compound; space group; system; theory; remark; result
Ti2VO6; P4_2/mnm; neutral oxygen vacancy (Vac_O) (site 1 of 2), supercell size: 36 atoms; DFT-PBEsol; -; "cell spin magnetic moment 6 μB; maximum local spin moment 1.066 μB"
AsS2; -; freestanding sheet; DFT-PBEsol; -; "unit-cell parameter a 3.890 Å; unit-cell parameter b 14.11 Å; thickness t measured between outermost atomic centres 2.822 Å"
Sn3Ge3Se5Te; P1; -; DFT (r2SCAN); -; "unit-cell parameter a 4.114 Å; unit-cell parameter b 8.717 Å; lattice constant c 9.676 Å"
NaFeS2O8; C2/m; Ru substituting for Fe, 1 in 4; r2SCAN+rVV10; "not the ground state; doubtful: it includes the strain energy of another functional's geometry"; substitution energy 2.45 eV
Ag5Se4; I4/m; copper substituting for silver (Cu_Ag) (6-fold site), substituted fraction x = 1/15; optPBE-vdW; doubtful: it includes the strain energy of another functional's geometry; substitution energy -0.19 eV
Fe2Pt2PdNi3; C2/m; -; DFT (r2SCAN); -; volume per atom 12.9 Å³/atom
AlGeTe3; -; neutral tellurium vacancy (V_Te) in a sheet, supercell size: 40 atoms; r2SCAN+D3(BJ); doubtful; ionization potential (IP) 5.56 eV
Mn4GaAl5; C2/m; (010) surface, 7.9 Å film; SevenNet-l3i5 (machine-learned potential); -; γ_surf 1.30 J/m²